DFT results

crystal & theory & remark & thermochemical threshold energy at 0 K [eV] \\
\hline
gas-phase ion-pair formation e⁻ + CoCp(C2H4)2 → CoCp(C2H4)⁻ + C2H4⁺ + e⁻ & r²SCAN-D4//ωB97X-D3(BJ) & not checked against measurements; the double hybrid and the other functionals disagree & 10.50 \\
the gas-phase ion-pair formation e⁻ + YH2(NH2) → YH(NH2)⁺ + H⁻ + e⁻ & r²SCAN-D4//ωB97X-D3(BJ) & not checked against measurements & 8.02 \\